Computed values

Crystal  Space group  System  Functional  Result
AlTaO4  Pbcn  (010) surface, 16.9 Å film  PBE  E_vac − E_VBM 7.05 eV
SiGe  Imm2  Bi substituting for Ge, 1 in 16  MACE-MPA-0 (machine-learned potential)  substitution energy 0.80 eV
Al₂Cu₂Pt  C2/m, monoclinic  -  PBE  E_f -0.50 eV/atom
MoTiC(112̄0)  P3m1, trigonal  7.5 Å film  PBEsol  density of states within about 0.2 eV of the Fermi energy 0.767 states/eV per atom